Simulation summary

crystal; space group; theory; calculated smallest direct gap [eV]
Ge3Se2Te; C2/c; PBEsol0; 0.963
cadmium sulphate; Cmcm, no. 63; HSE06; 5.421